We ran DFT (PBEsol) on SiGe [Cm] and found that its energy difference ΔE with respect to the Pmma ordered configuration is 0.753 meV/atom.